Crystal, Symmetry, Method, Theoretical band gap [eV]
Ag2Cs3I2Br3, "I4/mmm, tetragonal", HSE06 hybrid DFT, 2.07
Pt2Ru, "I4/mmm, tetragonal", r2SCAN meta-GGA, 0.00